DFT results

rock-salt magnesium selenide (Fm-3m)
functional: PBEsol
lattice constant a: 5.448 Å
density: 4.243 g/cm³
mean distance to the nearest neighbour: 2.724 Å
observed: a = 5.45 Å (rock-salt, 298 K), density 4.21 g/cm³ (rock salt)